Calculated properties

1. Ga₃Al₂AsSb₄ (space group Cm, no. 8): DFT (PBEsol) mh* (harmonic average over directions) 0.091 m0